Computed values

formula, space group, system, functional, remark, result
the aqueous oxidation of the Ge-Te bond of GeH2(OH)-TeGeH3 (a cluster model of GeTe) by H2O2, -, "3 further explicit waters, etchant at 1 mol/L, multistep oxidation", ωB97M-V/C-PCM//B3LYP-D4, "this method missed its lab check; the change with temperature is unreliable; B3LYP-D4 and ωB97M-V disagree, so the saddle may be misplaced; probably too high, as this functional overestimates saddles with a long O-O bond", "log10 of the Eyring rate per bond in s⁻¹ (80 °C, 1 mol/L of etchant) -7.2"
Cl substitution for Ni at the (111) TB in MnP-type NiSi, -, 1.14 nm² per solute atom, r2SCAN, not checked against measurements, segregation energy from a substitutional site in bulk NiSi (negative if bound) (most stable site) -1.81 eV
gaseous WCl(OH), -, name: chloro(hydroxo)tungsten, r2SCAN-D4//ωB97X-D3(BJ), "the singlet is spin-contaminated, so the true gap is probably about twice this; a ground state's spin is unsure", electronic energy of the singlet relative to the triplet -0.13 eV
an O vacancy with added N near the interface of amorphous HfO2 on amorphous In2O3, -, 1.0 Å into the amorphous HfO2 from interface 1, HSE06, one site in one model; shallow levels aren't counted; includes a wider rearrangement of the stack, stable charge with the Fermi level at the VBM of amorphous In2O3 4 e; stable charge with the Fermi level at the CBM of amorphous In2O3 -1 e
Mo, Im-3m, "solute Cu on the (110) surface, Cu adatom at the step of unreconstructed vicinal (5 4 -1), 11.5 Å wide terraces, one Cu every 8.1 Å along the [1-11] step direction", PBEsol, -, height above the unrelaxed step edge -0.27 Å; offset from the unrelaxed step edge towards the lower terrace 2.39 Å; shortest Cu-Mo distance 2.46 Å
"β-Si₃N₄(0001), surface coverage 6.0 NH₂ nm⁻² and 6.0 NH nm⁻²", -, "reaction Hf-N-H* + SiH2I2 → Hf-N-SiH2I* + HI (next cycle's ligand exchange; following N-H* + HfCl4 → N-HfCl3* + HCl and then N-HfCl3* + NH3 → N-HfCl2(NH2)* + HCl and then N-HfCl2(NH2)* + NH3 → N-HfCl(NH2)2* + HCl and then N-HfCl(NH2)2* + NH3 → N-Hf(NH2)3* + HCl; the grafted Hf is bonded to one N and two NH2 of the surface), lateral cell area of 1.50 nm²", RPBE//r2SCAN+rVV10, r2SCAN+rVV10 missed its lab check on barriers; a higher saddle may lie on the way, "activation barrier (from the adsorbed state) 1.15 eV; transition-state energy (relative to the separated reactants) 0.47 eV; reverse barrier (from the adsorbed products) 1.66 eV; overall barrier (largest rise from any state to a later one, desorption included) 1.35 eV"
unmodified cobalt (0001), -, "ordered monolayer of the sulfonic acid C4H10O3S (R-SO3H → RSO3* + ½ H2, R = butyl), surface density 4.76 molecules per nm², 1 in each cell", BEEF-vdW on rev-vdW-DF2 geometries, not checked against measurements; uncertain by about 0.2 μB, change in the ferromagnetic slab's spin moment on coating 0.0 μB per molecule
InGaZnO₄, P2/m, "lithium–hydrogen complex (Li_Zn–Hᵢ), row-ordered Ga/Zn, q = +1, S = 1/2, approximately C1 symmetry", PBEsol on HSE06 geometries, -, net spin on all the Ga atoms -0.01 electrons; net spin on all the H atoms 0.00 electrons; net spin on all the In atoms 0.00 electrons; net spin on all the Li atoms 0.00 electrons; net spin on all the O atoms 0.94 electrons; net spin on all the Zn atoms 0.08 electrons
gaseous Rh(PF3), -, name: (trifluorophosphine)rhodium, ωB97X-D3(BJ), -, zero-point energy 0.280 eV; lowest harmonic wavenumber 170 cm-1; highest harmonic wavenumber 896 cm-1
gaseous Hf(EtCp), -, name: (ethylcyclopentadienyl)hafnium, binary-encounter-Bethe (BEB) theory on Hartree-Fock orbitals with an ωB97M-V threshold, not checked against measurements; its ionization threshold is unsure; Hartree-Fock's electronic state may differ from DFT's, total electron-impact ionization cross section at 50 eV 21.2 Å²; total electron-impact ionization cross section at 70 eV 21.7 Å²; total electron-impact ionization cross section at 100 eV 20.6 Å²; total electron-impact ionization cross section at 200 eV 15.9 Å²; total electron-impact ionization cross section at 500 eV 9.20 Å²; total electron-impact ionization cross section at 1000 eV 5.55 Å²
"initially bare Pt(111), after adsorbing 11.2 O per nm²", -, 0.80 nm² cell, rev-vdW-DF2//r2SCAN+rVV10, "a rebuilt layer, which a real surface needn't reach; r2SCAN+rVV10 missed its lab check on level shifts; r2SCAN+rVV10's magnetism here may be an artefact", work function 6.47 eV; change in work function from the unmodified surface 0.54 eV
"2D NbOCl₂ (monolayer, NbOI₂ prototype)", -, "at +4% strain along the metal-oxygen chain axis with the other axis held, uniform polarization reversal at fixed lattice", r2SCAN, not checked against measurements, switching barrier 214.43 meV per 8-atom cell
Al(CH₃)₃* → Al(CH₃)₂* + CH₃* on Al/Ni-terminated NiAl(110) with 22.4 Ni/nm² preadsorbed, -, lateral cell area: 0.94 nm², harmonic transition-state theory on r2SCAN+rVV10//rev-vdW-DF2, "the same calculation in rev-vdW-DF2 missed its lab check on clean surfaces' barriers; the surface itself rearranges; may include the slab's own magnetism; the program warned about an electronic state; the layer rearranges into a higher form than its reference, and a lower one may exist; an adsorbed state may be short-lived; may be too fast, as any rise to the separated fragments isn't counted", log10 of the forward rate constant in s⁻¹ (200 °C) 11.7; log10 of the forward rate constant in s⁻¹ (300 °C) 11.9; log10 of the forward rate constant in s⁻¹ (400 °C) 12.1
beta-Ga2O3, C2/m, "Hg on Ga's site, in its lowest form at each charge", DD-r2SCAN, the supercell may bias an open shell's anisotropy; not checked against measurements, "slope of the formation energy with tensile biaxial strain in the (001) plane (charge +1, Fermi level at the valence band top) -150 meV/%; slope of the formation energy with tensile strain under uniaxial stress along [100] (charge +1, Fermi level at the valence band top) -17 meV/%"
cyclic CCHCHCHCH adsorbed on Si-terminated NiSi₂(111), -, -, rev-vdW-DF2, this method missed its lab check, formation energy (against CH4(g) and H2(g)) 5.55 eV
gaseous GeH3(NMe2), -, name: (dimethylamino)germane, ωB97X-D3(BJ), -, zero-point energy 2.887 eV
V₆Si₅, Ibam, -, r2SCAN+rVV10//rev-vdW-DF2, -, harmonic enthalpy of formation at 298 K -0.587 eV/atom
BOC(CH3)(CHC(CH3)(O)) adsorbed on Rh(211), -, -, rev-vdW-DF2, -, net Bader charge on the adsorbate -0.31 e; work function change on adsorption (one adsorbate per 1.07 nm²) -0.42 eV; highest harmonic wavenumber of the adsorbate 3022 cm-1
clean α-Al₂O₃(0001) slab, -, "surface O atom (bonded to 3 Al, and to Zr of the adsorbate; level with the adsorbate-free surface's top heavy atom) beside intact adsorbed ZrCp(NMe2)3, adsorbed at a surface density of 0.73 × 10¹⁴ per cm²", r2SCAN on r2SCAN+rVV10 geometries, "partly dissociated, with a bond stretched by over 18%; at best metastable, as a reacted form is lower", "Bader charge of O (ground state) -1.56 e; Bader charge of O (with the core hole, counting its charge) -0.93 e"
wurtzite-type Al₀.₆₇Sc₀.₃₃N with lanthanum substituted on 8.33% of the cation sites, -, "biaxially strained (0%) (0001) film, single Al₂₈Sc₁₆La₄N₄₈ SQS, coherent polarization reversal through the layered hexagonal phase", r2SCAN+rVV10, -, mean travel of the anions relative to the cations 1.065 Å; effective charge of an anion over its travel -2.99 e
H-terminated Si(111) (initially one H per surface Si) with 7.8 H atoms per nm² replaced by Cl, -, "recoil ejection of SiCl from the surface, center-of-mass impulse on SiCl along the outward normal, with its Si atom 2.06 Å below the highest atom and 3 Si-Si bonds to the substrate, cell area 1.15 nm², T = 0 K", HSE06 on r2SCAN geometries, the same calculation in r2SCAN missed its lab check on differences between elements' cohesive energies, frozen-atom removal energy (to take neutral SiCl far away with every atom frozen) 6.22 eV
gaseous GaMe2(NMe2), -, name: (dimethylamido)dimethylgallium, PBE0-D3(BJ)//ωB97X-D3(BJ), -, vertical ionization energy 7.74 eV
4H-SiC (P63mc) doped with antimony to 1.3×10²¹ cm⁻³ (2.78% of the carbon sites), -, "periodic array of neutral dopants, site beside 4 Si (hexagonal), at the undoped r2SCAN lattice, a competing form, moved to the site beside 4 Si (quasi-cubic), site symmetry 3m", r2SCAN, not checked against measurements, energy relative to the preferred form with site symmetry 3m 0.04 eV; mean nearest-neighbor distance of Sb 2.303 Å; shortest nearest-neighbor distance of Sb 2.300 Å; longest nearest-neighbor distance of Sb 2.312 Å; displacement of Sb from the lattice site 0.06 Å
wurtzite-type AlN with indium substituted on 8.33% of the cation sites, -, "(0001) monodomain film, in-plane biaxial strain +1%, a single quasi-random Al₄₄In₄N₄₈ configuration", r2SCAN+rVV10, not checked against measurements, "piezoelectric constant e33 1.63 C/m²; piezoelectric constant e31 -0.54 C/m²; piezoelectric constant e15 -0.27 C/m²; piezoelectric constant e31,f of a clamped film -1.04 C/m²"
the gas-phase dissociative ionization e⁻ + Cu(dmap)2 → Cu(dmap)⁺ + dmap + 2 e⁻, -, dmap: 1-dimethylamino-2-propoxo, ωB97M-V//ωB97X-D3(BJ), not checked against measurements, thermochemical threshold energy at 0 K 10.75 eV
second transition state in the aqueous cleavage of the Si-O bond of SiF3-OSO2OH (a cluster model of SiO2 in sulfuric acid) by water (helped by H3PO4), -, "3 further explicit waters, etchant at 1 mol/L, associative path; at this point: Si-O forms", B3LYP-D4/C-PCM, -, Si-O distance (bond to the leaving group) 1.706 Å; magnitude of the imaginary frequency 50 cm-1; Si-O distance (forming bond) 3.249 Å; angle between the forming bond and the bond to the leaving group 83 degrees
"one Rh atom on an ideal, vacancy-free GaS ML membrane (freestanding)", -, "adsorption site, 64-atom periodic sheet", r2SCAN+rVV10, -, highest filled level relative to the vacuum (on the atom's side) -5.35 eV; lowest empty level relative to the vacuum (on the atom's side) -4.61 eV
"aqueous conversion of [SbF4(H2O)]⁻ (distorted square pyramidal, singlet) to [SbF4]⁻ (seesaw, singlet)", -, stoichiometry completed with H₂O(l), r2SCAN-D4/SMD//B3LYP-D4 with no outer waters, not checked against measurements, standard Gibbs energy change at 25 °C -13.9 kJ/mol
perovskite SrTiO3 with 3 Zr for Ti in 8 formula units, -, "one quasi-random cell, stress-free, space group P1, pseudocubic axes a ≤ b ≤ c", LDA, not checked against measurements, lattice constant a 3.923 Å; lattice constant b 3.925 Å; lattice constant c 3.952 Å; volume per formula unit 60.86 Å³; mean bond angle at the anions that join octahedra 163.3 degrees; largest deviation of a cell angle from 90° 0.2 degrees
the reactant complex of the gas-phase protolysis NbCl5 + (CH3)2NNH2 → Nb(CH3N(CH3)NH)Cl4 + HCl, -, singlet, ωB97X-D3(BJ), -, H-Cl distance (bond that the reaction forms) 2.62 Å; H-Cl Mayer bond order (bond that the reaction forms) 0.00
a-HfO₂ functionalized with OH at 6.7 groups/nm², -, "Sn atom (bonded to 4 N, and to O of the surface) of intact adsorbed Sn(NMe2)4, adsorbed at a surface density of 0.84 × 10¹⁴ per cm²", r2SCAN ΔSCF on r2SCAN+rVV10 geometries, "its lab check passed, but had no case like this; one small patch, and a learned potential made the glass; its calibration, in a metal, may not carry over; at best metastable, as a reacted form is lower; a bond of the surface opens", "core-level Sn 3d5/2 binding energy (from the vacuum level of the adsorbate-free surface, calibrated to one measured line) 491.07 eV"
amorphous InGaZnO_x (In/Ga/Zn molar ratio 2/2/1), -, "O atom (bonded to 1 In and 2 Ga at 1.81 to 2.07 Å), melt-quench model no. 8, without defects", r2SCAN with semicore states, such values missed their lab check; a learned potential made the glass, quadrupole coupling C_Q of ¹⁷O 5.50 MHz